First-principles data

| Compound | Symmetry | Case | Functional | Result |
|---|---|---|---|---|
| As2 Pb1 S4 | R$\bar{3}$m, rhombohedral | - | rev-vdW-DF2 | lowest optical phonon at the zone centre (negative if imaginary) 40.62 cm⁻¹ |
| Ba1 Mg2 O7 Si2 | C2/c, monoclinic | -1% strain applied along the [100] axis | r2SCAN meta-GGA | lowest optical phonon at the zone centre (negative if imaginary) 54.80 cm⁻¹; mean electronic relative permittivity 2.751; long-wavelength refractive index (mean over directions) 1.659 |
| In2 S5 Sn1 | P1, triclinic | - | PET-MAD-S 1.6 (machine-learned potential) | lowest optical phonon at the zone centre (negative if imaginary) 43.22 cm⁻¹ |
| Na2ZnSiTe4 | I-4 | - | PET-OMat-S (machine-learned potential) | lowest optical phonon at the zone centre (negative if imaginary) 45.26 cm⁻¹ |
| NbMoCo | I4mm | - | GGA-PBEsol | lowest optical phonon at the zone centre (negative if imaginary) 132.5 cm⁻¹ |
| Sn2TiGe3Se12 | P1 | - | MACE-MPA-0 (machine-learned potential) | lowest optical phonon at the zone centre (negative if imaginary) 22.28 cm⁻¹ |
| LiCa2AgCl6 | R3 | - | PET-MAD-S 1.6 (machine-learned potential) | lowest optical phonon at the zone centre (negative if imaginary) 56.11 cm⁻¹ |
| Bi1 Ga2 Mn1 O8 | Cmmm, orthorhombic | - | GGA-PBEsol | lowest optical phonon at the zone centre (negative if imaginary) 89.58 cm⁻¹ |
| Rh1 Sn2 | Fddd, orthorhombic | - | PET-MAD-S 1.6 (machine-learned potential) | lowest optical phonon at the zone centre (negative if imaginary) 48.39 cm⁻¹ |
| ZnAsP | P3m1 | - | GGA-PBEsol | lowest optical phonon at the zone centre (negative if imaginary) 122.6 cm⁻¹ |
| Cu2 Mg1 Se4 Ti1 | I$\bar{4}$, tetragonal | - | MACE-MPA-0 (machine-learned potential) | lowest optical phonon at the zone centre (negative if imaginary) 57.97 cm⁻¹ |
| Ni8CuAu3 | P-6m2 | - | EAM (force field) | lowest optical phonon at the zone centre (negative if imaginary) -63.66 cm⁻¹ |